Calculations on v_Sn in SnCuEr3S7 (P63) (at the allowed chemical potentials that minimize its formation energy) with r²SCAN with HSE06 band edges (remark: further charges may be stable) yield a formation energy with Fermi level in mid gap of 2.88 eV.

With r²SCAN+U, we obtain for BaMn4O8 (I4/m) a theoretical whole band gap of the insulating spin of 3.48 eV.

Calculations on interstitial O in Sr2Sc2(B2O5)(BO3)2 (P-1) with DFT-HSE06 (remark: further charges may be stable) yield a transition level above valence band (0/-2) of 2.36 eV and a transition level below conduction band (0/-2) of 4.10 eV.

With r²SCAN+rVV10, we obtain for GaBiS3 (Ama2) a layer ionisation energy of 6.47 eV, a layer electron affinity of 4.28 eV, a layer thickness between outermost nuclei of 7.76 Å, a layer spacing in the crystal of 10.69 Å and a shortest contact between layers of 3.54 Å.

Calculations on P_Si in alpha-quartz silica with PBE0 yield a metastable transition level above valence band (+1/0) of 6.79 eV and a metastable transition level above valence band (0/-1) of 6.05 eV.

Calculations on N_S in GeSiS3 (P21/c) (Wyckoff site 4e at 0.22, 0.53, 0.44, growth conditions giving the lowest defect formation energy) with r²SCAN+rVV10 with HSE06 band edges yield a formation energy with Fermi level at valence band top (charge +1) of 1.83 eV, a formation energy with Fermi level at valence band top (charge 0) of 1.90 eV and a formation energy with Fermi level at valence band top (charge -1) of 2.89 eV.

With DFT-HSE06, we obtain for S_As in AuAsOS (P21) (position 2a, x/a = 0.03, y/b = 0.75, z/c = 0.59) a transition level above valence band (+1/0) of 1.49 eV, a transition level below conduction band (+1/0) of 1.37 eV, a transition level above valence band (0/-1) of 2.03 eV and a transition level below conduction band (0/-1) of 0.84 eV.

With DFT-r2SCAN, we obtain for YLa3O6(111) (Ia-3) (outermost layer 3 O, subsurface 3 O and 3 O) an outer atoms move out from slab middle (O) of -0.13 Å.

With DFT-HSE06, we obtain for SnAg3P7(010) (P21/m) (outermost layer Ag, subsurface 2 P, from the bulk band edges) an electron affinity of 4.18 eV.

Calculations on VMnBiO5(010) (P-1) (outermost layer O, subsurface V, from the bulk band edges) with r²SCAN+U yield an ionization potential of 7.02 eV.

With DFT-r2SCAN, we obtain for the (Ca_Hf–Ba_Hf) defect complex in monoclinic hafnium oxide (remark: the host may rearrange around Ba_Hf–Ca_Hf(+1); a lower state of Ba_Hf–Ca_Hf(+1) may be missing; the host may rearrange around Ba_Hf(+1); a lower state of Ba_Hf(+1) may be missing; the host may rearrange around Ca_Hf(0)) a binding energy (positive if they attract) (Ba_Hf(+1) + Ca_Hf(0) → Ba_Hf–Ca_Hf(+1)) of 1.78 eV.

Calculations on the (v_O–Ge_Al) defect complex in α-alumina (R-3c) with PBE0 (remark: Ge_Al–v_O can rearrange into a lower defect) yield a binding energy (positive if they attract) (Ge_Al(+1) + v_O(+2) → Ge_Al–v_O(+3)) of -0.91 eV, a binding energy (positive if they attract) (Ge_Al(+1) + v_O(0) → Ge_Al–v_O(+1)) of 1.95 eV, a binding energy (positive if they attract) (Ge_Al(0) + v_O(0) → Ge_Al–v_O(0)) of 2.19 eV, a binding energy (positive if they attract) (Ge_Al(-1) + v_O(0) → Ge_Al–v_O(-1)) of 1.45 eV and a binding energy (positive if they attract) (Ge_Al(-2) + v_O(0) → Ge_Al–v_O(-2)) of 2.59 eV.

Calculations on SnAg2SrSe2S2(20-1) (C2) (outermost layer a half layer of Sr, subsurface S) with r²SCAN+rVV10 yield a surface energy of 0.52 J/m².

Calculations on Ge2ON2(100) (Cmc21) (outermost layer a half layer of O, subsurface Ge, from the bulk band edges) with DFT-r2SCAN yield an ionization potential of 9.93 eV.

With r²SCAN+rVV10, we obtain for hexagonal GST(10-10) (P-3m1) (outermost layer Te (out of SbTe2), subsurface SbTe (out of SbTe2) and Ge2Te) an outer atoms move out from slab middle (Te) of 0.06 Å.

Calculations on neutral v_O in barium zinc pyrophosphate (P-1) (under O-rich conditions, 2i site with fractional coordinates 0.22, 0.52, 0.75) with DFT-r2SCAN yield a formation energy of 4.33 eV.